First-principles data

When AsH3 adsorbed on a-HfO$_{2}$ slab with 6.7 surface OH per nm² (slab cell with a surface area of 1.19 nm²) is calculated with r²SCAN+rVV10 (remark: one patch of a glass that a learned potential made), the closest approach of the molecule's As to any surface Hf atom is 3.15 Å and the total Bader charge of the adsorbed molecule is 0.04 e.